SnZrTi$_{2}$S$_{8}$ in Cm, no. 8
functional: rVV10
formation energy per atom: -1.20 eV atom⁻¹

Mg2Cd3ZnS6 in P-4m2
functional: r²SCAN
formation energy per atom: -1.13 eV atom⁻¹

ordered Sr$_{0.5}$Ca$_{0.5}$Cu in Amm2, no. 38
functional: GGA-PBEsol
formation energy per atom: -0.06 eV atom⁻¹

Ni$_{2}$HfSi$_{2}$ in I4/mmm, no. 139
functional: BLYP
formation energy per atom: -0.57 eV atom⁻¹